DFT results

harmonic transition-state theory on optB88-vdW//rev-vdW-DF2 run on the reaction SiH2I2* → SiHI2* + H* on Co/Si-terminated CoSi(100) precovered with 8.5 Cl per nm², 1.17 nm² cell (remark: the same calculation in rev-vdW-DF2 missed its lab check on clean surfaces' barriers; the surface itself rearranges; the layer rearranges into a higher form than its reference, and a lower one may exist) finished: log10 of the reverse rate constant in s⁻¹ at 300 °C, per site at unit coverages = 8.4
harmonic transition-state theory on r2SCAN+rVV10//rev-vdW-DF2 run on surface reaction Rh(PF3)(ads) → Rh(ads) + PF3(ads) on Rh(111) (P precoverage 6.0 nm⁻²), simulation cell of 1.01 nm² in the surface plane (remark: the same calculation in rev-vdW-DF2 missed its lab check on clean surfaces' barriers; the surface itself rearranges; the barrier may be too high, as the path starts above the reactants' lowest state; the slab's lower magnetic state isn't used) finished: log10 of the reverse rate constant in s⁻¹ at 300 °C, per site at unit coverages = 5.0
harmonic transition-state theory on optB88-vdW//rev-vdW-DF2 run on the reaction CH3CH2OH* → CH3CH2O* + H* on Ru(0001) precovered with 2.5 acac per nm², 1.59 nm² cell, acac: acetylacetonate (remark: the same calculation in rev-vdW-DF2 missed its lab check on clean surfaces' barriers; an adsorbed state may be short-lived; the barrier may be too high, as the path starts above the reactants' lowest state) finished: log10 of the reverse rate constant in s⁻¹ at 300 °C, per site at unit coverages = 1.8